Within rVV10, C3H5NTe2 (P-1, No. 2) (remark: doubtful) is found to have a mean electron mass of 1.12 m_e.
Within r2SCAN, CsK2Ag3C6 (C2/m) (remark: doubtful) is found to have a mean electron mass of 0.52 m_e.
C6Cl6 (P21/c) was studied in rev-vdW-DF2 (remark: doubtful: the pseudopotential, basis or grid may have caused an error), where its mean electron mass equals 2.82 m_e.
At2ClLa (R3m, No. 160) was studied in r2SCAN+rVV10, where its mean electron mass equals 0.94 m_e.
Br6C2Zn (P21/c, No. 14) (under 2 GPa pressure) was studied in r2SCAN+D3(BJ), where its mean electron mass equals 0.93 m_e.
KAlSe2 (I4/mcm) was studied in HLE17, where its mean electron mass equals 0.30 m_e.
Within PBEsol, CdO7Si2Zr (C2, No. 5) is found to have a mean electron mass of 0.53 m_e.
Within HSE06, AlCl4I2V (C2/m, No. 12) (remark: doubtful) is found to have a mean electron mass of 5.40 m_e.
COTe (R3m, No. 160) (under 2 GPa pressure) was studied in PBEsol+D3, where its mean electron mass equals 0.74 m_e.
Within PBEsol, O4S3Y4 (Amm2, No. 38) (under 4.5 GPa pressure) is found to have a mean electron mass of 0.33 m_e.
Within vdW-DF3-opt1, N (Cmcm, No. 63) (under 3 GPa pressure) is found to have a mean electron mass of 1.68 m_e.
CaPbTe2 (P4/mmm) was studied in LDA, where its mean electron mass equals 0.12 m_e.
Within rev-vdW-DF2, HfSe6Zr2 (P-31c, No. 163) ((0001) plane strained biaxially by +1%) (remark: doubtful: the gap is so narrow that the bands may be inverted) is found to have a mean electron mass of 0.47 m_e.
FITeZr (R3m, No. 160) was studied in r2SCAN+rVV10+SOC, where its mean electron mass equals 1.25 m_e.
wurtzite-stannite Cu2MgS4Si ((100) plane strained biaxially by -0.75%) was studied in LDA, where its mean electron mass equals 0.25 m_e.
Within TASK, AlO6SbZn2 (R3, No. 146) is found to have a mean electron mass of 0.34 m_e.
Within PBEsol, O7Sr2Ta2 (Cmc21, No. 36) (ε = +1.5% along [010], all other strain components zero) is found to have a mean electron mass of 0.67 m_e.
C4F6 (R-3m) was studied in HSE06+D3 (remark: doubtful), where its mean electron mass equals 4.21 m_e.
BaScAlO4 (Imma) was studied in PBEsol, where its mean electron mass equals 0.59 m_e.
Ba2O9SrTi3 (Pm, No. 6) was studied in SCAN, where its mean electron mass equals 0.71 m_e.
CdMg2O7Zn4 (R3m, No. 160) (ε = -4.5% along [0001], all other strain components zero) was studied in r2SCAN, where its mean electron mass equals 0.24 m_e.
gamma-Ge3N4 (Fd-3m) was studied in PBEsol, where its mean electron mass equals 0.40 m_e.
Ge2Mg2PSb3 (C2, No. 5) was studied in HSE06 (remark: doubtful), where its mean electron mass equals 0.11 m_e.
Within HSE06+D3, BiInS3 (R3m, No. 160) is found to have a mean electron mass of 0.25 m_e.